First-principles data

| Compound | Space group | System | Method | Remark | Result |
|---|---|---|---|---|---|
| VAu₃ (0001) | P6₃/mmc, No. 194 | 9.2 Å film | PBEsol+DMFT | not the ground state | maximum dynamically screened moment of a d shell in the paramagnetic state 3.301 Bohr magnetons; instantaneous d-shell moment (maximum over sites) 3.461 Bohr magnetons |
| Hf₅Zr₂N₂ | C2/m, No. 12 | C_N, 1 in 8 | r2SCAN meta-GGA | doubtful: two programs disagree under PBEsol | substitutional energy 1.92 eV |
| D019 MoCo3 | P63/mmc | W substituting for Co, 1 in 18 | HSE06 hybrid DFT | - | DOS within ~0.4 eV of E_F 0.530 states/eV per atom; spin polarisation of the electronic states near the Fermi level 6.85 %; net spin magnetization integrated over the cell 29.66 Bohr magnetons; largest single-site spin moment (m_max) 1.936 Bohr magnetons |
| Hf₂Fe₃Sn | P6₃/mmc, No. 194 | - | GGA-PBEsol | without LO-TO splitting | ω_max(Γ) 325 1/cm |
| Hf₂Nb₂Zn | I4/mmm, No. 139 | - | GGA-PBEsol | - | min. optical phonon freq. at Γ (imag. as negative) 78.81 1/cm |
| Hg₃ZrS₂Cl₆ | P2₁/c, No. 14 | neutral Vac_Zr, 48-atom cell, from the pure elements | r2SCAN meta-GGA | doubtful: it includes the strain energy of another functional's geometry | defect formation energy 12.86 eV |
| Mg₂C | Fm3̄m, No. 225 | Pd_Mg, 6.25% Pd | r2SCAN meta-GGA | - | a-axis lattice constant 5.421 angstrom; average distance from the dopant site to its 4 nearest neighbors 2.427 angstrom; ΔV_atom/V_atom -0.105 % |
| ordered Hf₀.₅Ti₀.₅WSi₂ | Pm, No. 6 | - | r2SCAN+SOC | - | DOS within ~0.4 eV of E_F 0.392 states/eV per atom |
| CaAl₂Se₄ | - | (100)-cut slab, about 7 Å thick (on the ordered crystal's own axes) | HISS | - | calculated energy gap 4.36 eV |
| Ir8Mg5CdSi2 | Amm2 | - | MACE-MPA-0 (machine-learned potential) | - | bulk modulus B 193 GPa |
| Pd₅CuSe₈ | I4̄m2, No. 119 | neutral Cu_Pd (6-fold site), 28-atom cell, from the pure elements | BEEF-vdW | doubtful: it includes the strain energy of another functional's geometry | defect formation energy 0.52 eV |
| ordered HfS₀.₂₅SeTe₀.₇₅ | P1, No. 1 | neutral Vac_Se (site 2 of 4), 24-atom cell, from the pure elements | PET-OMat-S (machine-learned potential) | doubtful: it includes the strain energy of another functional's geometry | defect formation energy 3.37 eV |
| Zr5NiSb3 | P63/mcm | - | PBEsol+DMFT | - | maximum dynamically screened moment of a d shell in the paramagnetic state 0.077 Bohr magnetons; instantaneous d-shell moment (maximum over sites) 1.065 Bohr magnetons |
| LaVO4 | I41/a | (001) surface, 11.9 Å film | HSE06 hybrid DFT | - | ionization potential 7.82 eV |
| In4GaAlSb6 | C2 | Sn substituting for In (site 1 of 4), 25% Sn | HSE06 hybrid DFT | - | DOS within ~0.4 eV of E_F 0.354 states/eV per atom |
| Ba₂N (101̄1) | R3̄m, No. 166 | 13.4 Å film | SOGGA | - | DOS within ~0.2 eV of E_F 0.626 states/eV per atom |
| Y₈ZnP₃Te₄ | R3̄m, No. 166 | neutral Pᵢ, 32-atom cell, from the pure elements | GGA-PBEsol | - | defect formation energy -1.26 eV |
| Ti₃NiS₆ | P3̄1c, No. 163 | - | r2SCAN+rVV10 | - | DOS within ~0.4 eV of E_F 0.432 states/eV per atom |
| ordered CdSe₀.₁₂₅Te₀.₈₇₅ | Fmm2, No. 42 | - | GGA-PBEsol | - | calculated width of the largest electronic gap close to E_F 0.573 eV; calculated HOMO-LUMO gap 0.573 eV |
| YPdZn | P31m, No. 157 | Sc_Y, 1 in 9 | r2SCAN meta-GGA | - | DOS within ~0.4 eV of E_F 0.630 states/eV per atom |
| Ca3Pt6PdB2 | C2/m | - | r2SCAN meta-GGA | - | a-axis lattice constant 9.518 angstrom; b-axis lattice constant 5.492 angstrom; c 8.217 angstrom |
| Hf₅N₄ (100) | I4/m, No. 87 | 10.6 Å film | GGA-PBEsol | - | DOS within ~0.2 eV of E_F 0.482 states/eV per atom |
| MgAu₃Zn₄ | C2/m, No. 12 | - | r2SCAN meta-GGA | - | DOS within ~0.2 eV of E_F 0.218 states/eV per atom |
| InAlSb2 | Pm | - | r2SCAN meta-GGA | - | a-axis lattice constant 7.782 angstrom; b-axis lattice constant 4.504 angstrom; c 11.00 angstrom |
| Nb₃C₂ | R3̄c, No. 167 | neutral Nbᵢ, 40-atom cell, C-rich | r2SCAN+SOC | doubtful: it includes the strain energy of another functional's geometry | defect formation energy 7.22 eV |
| Ga3AlAs3Sb | R3m | - | SevenNet-0 (machine-learned potential) | - | c44 20.25 GPa; ν_VRH 0.312; empirically estimated Vickers hardness 3.531 GPa; longitudinal wave velocity of the polycrystalline aggregate 4.217 km s⁻¹; polycrystalline transverse sound velocity 2.202 km s⁻¹; Debye temperature from elastic constants 250.6 K |
| TiCr3Te8 | R-3m | - | rev-vdW-DF2 | - | magnetic moment per atom 0.59 Bohr magnetons per atom |
| Mg2Rh3In | P4/mmm | (101) surface, 11.9 Å film | rev-vdW-DF2 | - | DOS within ~0.2 eV of E_F 0.577 states/eV per atom |
| BaMgS₂ | Pmmn, No. 59 | - | mBEEF | - | harmonic mean of the directional hole effective masses 0.700 mₑ |
| Sc₃Ir₂In₃ (101̄0) | P6̄2m, No. 189 | 12.8 Å film | BEEF-vdW | - | calculated energy gap 0.00 eV |
| Pd₁₂AuIn₃ | P4/mmm, No. 123 | neutral Vac_In (site 1 of 2), 32-atom cell | DFT-LDA | - | DOS within ~0.4 eV of E_F 0.942 states/eV per atom |
| Cd₈Zn₆SeS₁₃ | C2, No. 5 | - | HISS | - | calculated width of the largest electronic gap close to E_F 2.763 eV; calculated HOMO-LUMO gap 2.763 eV |